DFT results

When ordered Ta$_{3}$Sn$_{0.5}$Ge$_{0.5}$ [No. 200] (treated as non-magnetic) is calculated with r²SCAN, the shear modulus is 53 GPa and the Young's modulus is 146 GPa.
When intermetallic Co$_{5}$Ni$_{4}$Be$_{11}$ [No. 123] is calculated with r²SCAN, the shear modulus is 137 GPa and the Young's modulus is 334 GPa.
We ran r²SCAN on the scandium iron germanide ScFe$_{2}$Ge$_{2}$ [No. 139] and found that its shear modulus is 53 GPa and its Young's modulus is 140 GPa.
When Cl1 Li2 N3 [No. 26] is calculated with GGA-PBE, the shear modulus is 4.9 GPa and the Young's modulus is 13 GPa.